At the PBEsol level, Ba2YZrO6 (C2/m) (+2.4% biaxial strain in the (001) plane) shows a computed band gap of 0.00 eV.